Ge₂SnF₈, V(F)⁰ center (site 1 of 3) in a sheet, 33-atom supercell
functional: HSE06
remark: doubtful
ionization potential: 6.45 eV

Y₂Pt₃PdGe₄ (C222), Ag(Pt) center (4-fold site), site fraction 1/9
functional: optPBE-vdW
density of states within about 0.4 eV of the Fermi level: 0.464 states/eV per atom